When AsOF (Pna2₁, no. 33) (+3% uniaxial deformation along [001]) is calculated with r2SCAN+D3(BJ), the lowest zone-centre optic mode frequency (negative when imaginary) is 51.63 cm⁻¹. When Ta6Ni3Pt (Amm2) is calculated with PET-OMat-S (machine-learned potential), the ΔH_f is -0.3 eV atom⁻¹.